DFT results

a-InGaZnO₄ at a low density of 4.75 g/cm³, Ga atom (bonded to 4 O; 2.94 Å from the defect) at an O vacancy (charge 0; the missing O was bonded to 1 In, 2 Ga and 1 Zn; nearest metals Ga at 1.6 Å, In at 2.1 Å, Ga at 2.2 Å, Zn at 2.5 Å and Ga at 2.9 Å) by DFT (r2SCAN) (remark: not checked against measurements; a learned potential made the glass; with the core hole its sign may differ) -> Ga 1s binding energy shift in the initial-state approximation, relative to the Ga mean in the pristine film -0.43 eV, Ga 1s BE shift (initial state only, same atom, defective minus pristine) -0.09 eV